tetragonal SnGeSi4 (space group I-4m2, no. 119), (100) surface plane, H-terminated 8.0 Å slab; hybrid DFT (HSE06); electron affinity: 3.30 eV
rhombohedral Mg2GaAl3O8 (space group R3m, no. 160), P substituting for O (next to 3 Al and 1 Mg), site fraction 1/32; vdW-DF2 (remark: doubtful: it includes the strain energy of another functional's geometry); substitution energy: 9.04 eV
tetragonal Ca2Ni4ZnP3 (space group P-4m2, no. 115); EV93; density of states within about 0.4 eV of the Fermi level: 0.542 states/eV per atom
cubic Mg8SiSn3 (space group Pm-3m, no. 221), (111) surface plane, 3.8 Å thick film; PET-OMat-S (machine-learned potential); surface energy: 0.50 J/m²